Relaxed structures from a DFT study of the etch step (*Ge)(*GeF)2GeF + Br2(g) → (*Ge)(*GeF)GeBrF + *GeBrF (Br2 breaking the Ge-Ge chain bond) on Ge(110), with one F on each top Ge atom

They can include metastable forms and reference structures, such as a clean host or a free molecule. Learned potentials proposed many of the starting structures, and made any amorphous part.

A slab (F12Ge60H12), relaxed in r2SCAN+rVV10 with the first 24 atoms held:
84
Lattice="11.9997 0 0 0 11.3135 0 0 0 25" pbc="T T F"
H 2 0.518 6
H 6 0.518 6
H 10 0.518 6
H 0 3.724 6
H 4 3.724 6
H 8 3.724 6
H 2 6.175 6
H 6 6.175 6
H 10 6.175 6
H 0 9.381 6
H 4 9.381 6
H 8 9.381 6
Ge 2 1.414 7.253
Ge 6 1.414 7.253
Ge 10 1.414 7.253
Ge 0 2.828 7.253
Ge 4 2.828 7.253
Ge 8 2.828 7.253
Ge 2 7.071 7.253
Ge 6 7.071 7.253
Ge 10 7.071 7.253
Ge 0 8.485 7.253
Ge 4 8.485 7.253
Ge 8 8.485 7.253
Ge 0 4.244 9.232
Ge 4 4.244 9.233
Ge 8 4.244 9.233
Ge 2 5.655 9.232
Ge 6 5.655 9.232
Ge 9.999 5.656 9.232
Ge 0 9.9 9.233
Ge 3.999 9.901 9.233
Ge 7.999 9.9 9.233
Ge 2 11.312 9.232
Ge 5.999 11.312 9.232
Ge 9.999 11.312 9.232
Ge 2 1.414 11.223
Ge 5.999 1.414 11.222
Ge 9.999 1.414 11.224
Ge -0.001 2.828 11.223
Ge 4 2.828 11.224
Ge 7.999 2.828 11.225
Ge 2 7.07 11.224
Ge 5.999 7.071 11.223
Ge 9.999 7.071 11.224
Ge 0 8.484 11.225
Ge 3.999 8.485 11.224
Ge 7.999 8.485 11.224
Ge 1.999 0.002 13.22
Ge 5.999 0.003 13.22
Ge 9.999 0.001 13.221
Ge -0.001 4.239 13.221
Ge 4 4.24 13.222
Ge 7.999 4.24 13.223
Ge 1.999 5.657 13.221
Ge 6 5.659 13.221
Ge 10 5.658 13.22
Ge -0.001 9.897 13.222
Ge 3.999 9.898 13.222
Ge 7.998 9.897 13.222
Ge 1.999 1.431 15.212
Ge 5.999 1.432 15.213
Ge 10 1.431 15.214
Ge 0 2.809 15.213
Ge 3.999 2.809 15.215
Ge 8 2.808 15.216
Ge 1.999 7.089 15.213
Ge 6 7.088 15.215
Ge 9.999 7.089 15.212
Ge -0.001 8.466 15.215
Ge 3.999 8.465 15.214
Ge 7.999 8.466 15.215
F 1.997 0.358 16.574
F 5.999 0.357 16.574
F 10.003 0.361 16.579
F 0.001 3.88 16.577
F 3.997 3.878 16.58
F 7.999 3.876 16.582
F 2.002 6.02 16.578
F 6.001 6.013 16.576
F 9.998 6.018 16.576
F 3.996 9.532 16.58
F 8.003 9.535 16.58
F 11.996 9.534 16.58

A slab (Br2F12Ge60H12), relaxed in r2SCAN+rVV10 with the first 24 atoms held:
86
Lattice="11.9997 0 0 0 11.3135 0 0 0 25" pbc="T T F"
H 2 0.518 6
H 6 0.518 6
H 10 0.518 6
H 0 3.724 6
H 4 3.724 6
H 8 3.724 6
H 2 6.175 6
H 6 6.175 6
H 10 6.175 6
H 0 9.381 6
H 4 9.381 6
H 8 9.381 6
Ge 2 1.414 7.253
Ge 6 1.414 7.253
Ge 10 1.414 7.253
Ge 0 2.828 7.253
Ge 4 2.828 7.253
Ge 8 2.828 7.253
Ge 2 7.071 7.253
Ge 6 7.071 7.253
Ge 10 7.071 7.253
Ge 0 8.485 7.253
Ge 4 8.485 7.253
Ge 8 8.485 7.253
Ge 0 4.246 9.234
Ge 4 4.248 9.231
Ge 8.001 4.251 9.223
Ge 2.001 5.659 9.234
Ge 6 5.659 9.235
Ge 10 5.66 9.237
Ge 0 9.898 9.233
Ge 4 9.896 9.237
Ge 8.001 9.898 9.235
Ge 2.001 11.31 9.233
Ge 5.999 11.306 9.224
Ge 10.001 11.31 9.232
Ge 2.003 1.419 11.22
Ge 6.002 1.417 11.2
Ge 9.996 1.413 11.221
Ge 4.004 2.831 11.22
Ge 7.999 2.827 11.199
Ge 11.997 2.825 11.222
Ge 2.004 7.077 11.225
Ge 6.003 7.07 11.233
Ge 9.995 7.066 11.24
Ge 4.006 8.492 11.24
Ge 7.999 8.488 11.234
Ge 11.997 8.481 11.223
Ge 2.003 0.003 13.212
Ge 6.008 0.044 13.214
Ge 4.004 4.246 13.218
Ge 7.992 4.201 13.21
Ge 11.998 4.241 13.215
Ge 9.984 5.638 13.235
Ge 1.998 5.655 13.212
Ge 6.012 5.652 13.23
Ge 0.002 9.906 13.208
Ge 4.016 9.919 13.236
Ge 7.988 9.904 13.234
Ge 9.996 11.312 13.218
Ge 1.998 1.428 15.203
Ge 5.987 1.448 15.235
Ge 10.016 1.427 15.21
Ge 0.006 2.814 15.205
Ge 3.983 2.819 15.212
Ge 8.017 2.802 15.231
Ge 1.996 7.091 15.193
Ge 5.997 7.087 15.227
Ge 10.005 7.092 15.216
Ge 0.002 8.472 15.189
Ge 3.996 8.466 15.217
Ge 8.001 8.467 15.231
F 5.893 0.176 16.417
F 8.116 4.08 16.406
F 10.084 0.344 16.573
F 2.008 0.367 16.576
F 3.903 3.902 16.574
F 11.998 3.868 16.583
F 1.981 6.042 16.576
F 5.953 6.02 16.598
F 10.073 6.099 16.635
F 0.009 9.525 16.568
F 3.942 9.462 16.635
F 8.036 9.53 16.604
Br 7.985 1.521 18.477
Br 6.041 2.737 18.47

A slab (Br2F12Ge60H12), relaxed in r2SCAN+rVV10 with the first 24 atoms held:
86
Lattice="11.9997 0 0 0 11.3135 0 0 0 25" pbc="T T F"
H 2 0.518 6
H 6 0.518 6
H 10 0.518 6
H 0 3.724 6
H 4 3.724 6
H 8 3.724 6
H 2 6.175 6
H 6 6.175 6
H 10 6.175 6
H 0 9.381 6
H 4 9.381 6
H 8 9.381 6
Ge 2 1.414 7.253
Ge 6 1.414 7.253
Ge 10 1.414 7.253
Ge 0 2.828 7.253
Ge 4 2.828 7.253
Ge 8 2.828 7.253
Ge 2 7.071 7.253
Ge 6 7.071 7.253
Ge 10 7.071 7.253
Ge 0 8.485 7.253
Ge 4 8.485 7.253
Ge 8 8.485 7.253
Ge 0 4.247 9.232
Ge 4 4.246 9.233
Ge 7.998 4.25 9.224
Ge 1.999 5.659 9.234
Ge 6 5.66 9.237
Ge 10 5.659 9.236
Ge 0 9.895 9.238
Ge 4 9.897 9.234
Ge 7.999 9.897 9.236
Ge 1.999 11.31 9.233
Ge 5.999 11.309 9.231
Ge 10.001 11.306 9.223
Ge 1.997 1.418 11.221
Ge 6.003 1.412 11.221
Ge 9.998 1.416 11.2
Ge 4.002 2.824 11.221
Ge 8.001 2.827 11.202
Ge 11.996 2.83 11.221
Ge 1.996 7.075 11.225
Ge 6.005 7.064 11.241
Ge 9.998 7.067 11.236
Ge 4.003 8.48 11.226
Ge 8.001 8.487 11.235
Ge 11.994 8.49 11.242
Ge 1.997 0.002 13.215
Ge 9.992 0.041 13.211
Ge 4.003 4.24 13.214
Ge 8.008 4.198 13.217
Ge 11.995 4.243 13.221
Ge 6.017 5.637 13.237
Ge 2.001 5.651 13.212
Ge 9.987 5.651 13.237
Ge 3.998 9.903 13.214
Ge 8.011 9.904 13.234
Ge 11.983 9.918 13.238
Ge 6.003 11.312 13.22
Ge 2.004 1.429 15.207
Ge 5.981 1.424 15.214
Ge 10.016 1.441 15.234
Ge 0.016 2.817 15.215
Ge 3.995 2.815 15.205
Ge 7.985 2.794 15.239
Ge 2.002 7.086 15.193
Ge 5.996 7.089 15.22
Ge 10.002 7.089 15.233
Ge 0.005 8.465 15.221
Ge 3.997 8.466 15.195
Ge 7.997 8.468 15.231
F 10.118 0.165 16.411
F 7.895 4.067 16.419
F 5.899 0.342 16.578
F 1.996 0.372 16.583
F 0.087 3.897 16.579
F 4.006 3.872 16.581
F 2.013 6.038 16.576
F 10.038 6.031 16.61
F 5.938 6.094 16.637
F 0.069 9.456 16.641
F 3.984 9.51 16.581
F 7.957 9.532 16.603
Br 8.017 1.488 18.462
Br 9.961 2.703 18.493

A slab (Br2F12Ge60H12), relaxed in r2SCAN+rVV10 with the first 24 atoms held:
86
Lattice="11.9997 0 0 0 11.3135 0 0 0 25" pbc="T T F"
H 2 0.518 6
H 6 0.518 6
H 10 0.518 6
H 0 3.724 6
H 4 3.724 6
H 8 3.724 6
H 2 6.175 6
H 6 6.175 6
H 10 6.175 6
H 0 9.381 6
H 4 9.381 6
H 8 9.381 6
Ge 2 1.414 7.253
Ge 6 1.414 7.253
Ge 10 1.414 7.253
Ge 0 2.828 7.253
Ge 4 2.828 7.253
Ge 8 2.828 7.253
Ge 2 7.071 7.253
Ge 6 7.071 7.253
Ge 10 7.071 7.253
Ge 0 8.485 7.253
Ge 4 8.485 7.253
Ge 8 8.485 7.253
Ge 0.007 4.245 9.228
Ge 3.999 4.249 9.231
Ge 7.994 4.247 9.232
Ge 10.002 5.648 9.222
Ge 2.001 5.665 9.239
Ge 5.997 5.662 9.244
Ge 4.003 9.895 9.244
Ge 7.998 9.891 9.239
Ge 11.997 9.908 9.222
Ge 2.005 11.309 9.232
Ge 6.001 11.308 9.232
Ge 9.992 11.311 9.228
Ge 2.003 1.416 11.219
Ge 5.998 1.416 11.217
Ge 9.998 1.422 11.21
Ge 0.001 2.82 11.209
Ge 4.001 2.826 11.216
Ge 7.996 2.827 11.219
Ge 1.992 7.085 11.232
Ge 10.007 7.062 11.206
Ge 4 8.486 11.25
Ge 8.007 8.471 11.233
Ge 11.992 8.494 11.205
Ge 5.999 7.07 11.251
Ge 9.979 0.035 13.208
Ge 0.02 4.207 13.208
Ge 4.014 4.269 13.181
Ge 7.998 4.256 13.201
Ge 10.028 5.622 13.18
Ge 1.979 5.655 13.218
Ge 8.019 9.901 13.218
Ge 11.97 9.934 13.178
Ge 2 11.299 13.202
Ge 5.984 11.287 13.182
Ge 6.009 5.667 13.269
Ge 3.99 9.888 13.268
Ge 10.028 7.055 15.144
Ge 11.969 8.502 15.141
Ge 1.956 1.316 15.249
Ge 10.005 1.446 15.215
Ge 11.993 2.796 15.214
Ge 8.041 2.926 15.248
Ge 1.935 7.111 15.2
Ge 6.04 7.157 15.235
Ge 3.959 8.397 15.233
Ge 8.063 8.446 15.201
Ge 6.458 1.057 15.344
Ge 3.54 3.185 15.342
F 2.166 4.274 15.662
F 7.835 11.283 15.661
F 10.083 6.031 16.54
F 11.918 9.53 16.535
F 1.951 0.208 16.576
F 10.213 0.48 16.638
F 11.785 3.764 16.636
F 8.049 4.038 16.573
F 6.225 6.402 16.79
F 1.851 6.469 16.808
F 8.145 9.089 16.809
F 3.773 9.155 16.786
Br 5.126 0.363 17.046
Br 4.875 3.878 17.042

A slab (Br2F12Ge60H12), relaxed in r2SCAN+rVV10 with the first 24 atoms held:
86
Lattice="11.9997 0 0 0 11.3135 0 0 0 25" pbc="T T F"
H 2 0.518 6
H 6 0.518 6
H 10 0.518 6
H 0 3.724 6
H 4 3.724 6
H 8 3.724 6
H 2 6.175 6
H 6 6.175 6
H 10 6.175 6
H 0 9.381 6
H 4 9.381 6
H 8 9.381 6
Ge 2 1.414 7.253
Ge 6 1.414 7.253
Ge 10 1.414 7.253
Ge 0 2.828 7.253
Ge 4 2.828 7.253
Ge 8 2.828 7.253
Ge 2 7.071 7.253
Ge 6 7.071 7.253
Ge 10 7.071 7.253
Ge 0 8.485 7.253
Ge 4 8.485 7.253
Ge 8 8.485 7.253
Ge 9.981 0.006 9.228
Ge 0.005 4.235 9.227
Ge 7.998 4.23 9.242
Ge 2.006 5.647 9.213
Ge 6.005 5.647 9.226
Ge 10.003 5.638 9.216
Ge 4.014 9.908 9.231
Ge 7.989 9.899 9.248
Ge 11.98 9.928 9.206
Ge 2.004 11.305 9.225
Ge 5.997 0.022 9.264
Ge 4.009 4.228 9.256
Ge 1.979 7.158 11.118
Ge 2.006 1.404 11.215
Ge 9.995 1.399 11.232
Ge -0.001 2.806 11.208
Ge 8.001 2.812 11.241
Ge 6.02 7.056 11.214
Ge 10.007 7.058 11.189
Ge 4.03 8.486 11.216
Ge 8.021 8.469 11.24
Ge 11.972 8.523 11.181
Ge 6.002 1.401 11.31
Ge 3.987 2.828 11.283
Ge 1.881 5.788 13.081
Ge 10.009 0.013 13.248
Ge 7.986 4.204 13.245
Ge 0.001 4.254 13.167
Ge 3.848 4.414 13.165
Ge 5.976 5.622 13.193
Ge 9.981 5.626 13.165
Ge 4.039 9.853 13.248
Ge 11.998 9.924 13.186
Ge 2.049 11.266 13.182
Ge 8.058 9.821 13.287
Ge 6.054 11.239 13.287
F 5.433 2.777 14.942
Ge 0.173 2.815 15.131
Ge 1.915 7.132 15.103
Ge 2.124 1.369 15.162
Ge 10.196 1.473 15.226
Ge 6.003 7.023 15.178
Ge 10.035 7.003 15.169
Ge 3.983 8.364 15.205
Ge 11.945 8.5 15.158
Ge 8.186 2.831 15.279
Ge 3.707 3.19 15.286
Ge 8.024 8.329 15.295
Ge 6.679 0.947 15.443
F 8.007 11.092 15.76
F 1.776 6.019 16.431
F 6.003 5.945 16.543
F 10.19 5.88 16.484
F 2.05 0.359 16.568
F 0.193 3.782 16.573
F 8.037 3.91 16.622
F 11.942 9.52 16.558
F 10.417 0.536 16.667
F 3.892 9.289 16.673
F 7.991 8.887 16.938
Br 5.354 0.574 17.249
Br 3.764 3.989 17.397

A slab (Br2F12Ge60H12), relaxed in r2SCAN+rVV10 with the first 24 atoms held:
86
Lattice="11.9997 0 0 0 11.3135 0 0 0 25" pbc="T T F"
H 2 0.518 6
H 6 0.518 6
H 10 0.518 6
H 0 3.724 6
H 4 3.724 6
H 8 3.724 6
H 2 6.175 6
H 6 6.175 6
H 10 6.175 6
H 0 9.381 6
H 4 9.381 6
H 8 9.381 6
Ge 2 1.414 7.253
Ge 6 1.414 7.253
Ge 10 1.414 7.253
Ge 0 2.828 7.253
Ge 4 2.828 7.253
Ge 8 2.828 7.253
Ge 2 7.071 7.253
Ge 6 7.071 7.253
Ge 10 7.071 7.253
Ge 0 8.485 7.253
Ge 4 8.485 7.253
Ge 8 8.485 7.253
Ge 2.004 0.006 9.227
Ge 9.998 0.012 9.24
Ge 11.982 4.236 9.229
Ge 4.003 4.25 9.224
Ge 1.981 5.629 9.206
Ge 6.013 5.647 9.23
Ge 9.99 5.657 9.249
Ge 0.002 9.915 9.22
Ge 4.006 9.907 9.218
Ge 8.005 9.908 9.224
Ge 6.009 0.012 9.255
Ge 7.997 4.22 9.265
Ge 3.979 8.4 11.13
Ge 2 1.435 11.206
Ge 10.002 1.428 11.237
Ge 4.007 2.837 11.212
Ge 11.995 2.843 11.232
Ge 1.973 7.033 11.182
Ge 6.029 7.069 11.213
Ge 10.021 7.082 11.245
Ge 0.006 8.495 11.196
Ge 8.02 8.498 11.208
Ge 5.987 1.413 11.281
Ge 8.002 2.839 11.31
Ge 3.885 9.766 13.102
Ge 9.987 0.037 13.24
Ge 4.05 4.289 13.177
Ge 1.996 5.625 13.181
Ge 6.04 5.701 13.243
Ge 7.975 9.935 13.182
Ge 11.983 9.928 13.174
Ge 5.85 11.148 13.17
Ge 2.004 11.302 13.167
Ge 0.006 4.227 13.252
Ge 8.051 4.308 13.293
Ge 10.051 5.734 13.297
F 7.46 1.397 15.034
Ge 2.188 1.425 15.129
Ge 3.911 8.404 15.121
Ge 0.206 2.764 15.229
Ge 4.141 2.879 15.158
Ge 1.941 7.041 15.155
Ge 5.988 7.184 15.202
Ge 0.035 8.547 15.18
Ge 7.994 8.545 15.17
Ge 5.714 1.048 15.299
Ge 10.197 1.405 15.273
Ge 10.014 7.235 15.303
Ge 8.687 3.288 15.452
F 10.009 4.462 15.761
F 3.756 9.465 16.488
F 7.954 9.647 16.516
F 0.193 9.655 16.507
F 10.056 0.319 16.613
F 2.202 0.435 16.556
F 4.067 3.893 16.561
F 1.938 6.014 16.551
F 0.411 3.687 16.68
F 5.934 6.253 16.668
F 9.965 6.67 16.942
Br 7.38 3.641 17.273
Br 5.653 0.249 17.409

A slab (Br2F12Ge60H12), relaxed in r2SCAN+rVV10 with the first 24 atoms held:
86
Lattice="11.9997 0 0 0 11.3135 0 0 0 25" pbc="T T F"
H 2 0.518 6
H 6 0.518 6
H 10 0.518 6
H 0 3.724 6
H 4 3.724 6
H 8 3.724 6
H 2 6.175 6
H 6 6.175 6
H 10 6.175 6
H 0 9.381 6
H 4 9.381 6
H 8 9.381 6
Ge 2 1.414 7.253
Ge 6 1.414 7.253
Ge 10 1.414 7.253
Ge 0 2.828 7.253
Ge 4 2.828 7.253
Ge 8 2.828 7.253
Ge 2 7.071 7.253
Ge 6 7.071 7.253
Ge 10 7.071 7.253
Ge 0 8.485 7.253
Ge 4 8.485 7.253
Ge 8 8.485 7.253
Ge 2.016 0.016 9.228
Ge 7.989 4.225 9.241
Ge 11.985 4.237 9.221
Ge 1.992 5.627 9.215
Ge 6.001 5.65 9.24
Ge 9.989 5.651 9.217
Ge 0.023 9.93 9.216
Ge 4.011 9.918 9.207
Ge 7.986 9.91 9.234
Ge 9.994 11.311 9.238
Ge 6.006 0.03 9.283
Ge 4.006 4.226 9.255
Ge 10.037 7.171 11.122
Ge 3.974 8.438 11.129
Ge 1.996 1.417 11.229
Ge 9.981 1.411 11.234
Ge 11.986 2.81 11.197
Ge 1.997 7.027 11.2
Ge 5.995 7.071 11.235
Ge 0.045 8.525 11.201
Ge 7.986 8.506 11.235
Ge 4.019 2.807 11.265
Ge 7.995 2.849 11.267
Ge 5.999 1.379 11.367
Ge 8.148 4.495 13.093
Ge 10.143 5.819 13.098
Ge 3.867 9.814 13.098
Ge 1.951 0.004 13.222
Ge 0.018 4.246 13.159
Ge 2.053 5.573 13.181
Ge 11.959 9.888 13.24
Ge 9.951 11.302 13.235
Ge 4.083 4.171 13.297
Ge 6.016 5.686 13.263
Ge 7.952 9.88 13.271
Ge 5.858 11.157 13.354
F 6.878 2.292 14.147
Ge 8.285 3.082 15.044
Ge 0.064 2.828 15.143
Ge 3.851 8.404 15.061
Ge 10.077 1.442 15.203
Ge 2.057 1.453 15.205
Ge 1.933 6.973 15.158
Ge 9.993 7.084 15.175
Ge 5.913 7.163 15.238
Ge 11.995 8.439 15.237
Ge 4.133 2.752 15.347
Ge 7.979 8.432 15.251
Ge 5.714 0.877 15.672
F 7.457 0.798 16.002
F 9.936 5.816 16.376
F 3.623 9.512 16.383
F 0.018 3.871 16.533
F 1.809 0.417 16.577
F 10.09 0.475 16.634
F 1.975 5.954 16.559
F 0.048 9.466 16.629
F 3.955 3.846 16.681
F 5.703 6.311 16.738
F 8.013 9.434 16.668
Br 7.343 3.831 16.972
Br 5.096 0.256 17.791
